First-principles data

crystal	space group	case	method	remark	magnetic moment [μB per atom]
Co₂PtNi	I4/mmm	(100)-oriented surface, 3.6 Å thick film	r2SCAN	-	1.34
Pu₂Pd₂In	P4/mbm	(101)-oriented surface, 3.5 Å thick film	LDA	not the ground state	2.36